bare Cu(111), reaction Mo(PhEt)2 → MoC8H10* + C8H10* (Mo(PhEt)2 = bis(ethylbenzene)molybdenum), 1.48 nm² cell by r2SCAN+rVV10 (remark: the saddle may be that of another motion) → Bader net atomic charge of the reacting Cu at the saddle point -0.09 e, Bader net atomic charge of the reacting Mo at the saddle point 1.10 e